Computed values

A (201)-oriented surface of orthorhombic Zr$_3$N$_4$ (zirconium(IV) nitride) [Cmmm, #65] was studied in r²SCAN, where its specific surface energy equals 0.90 J m⁻².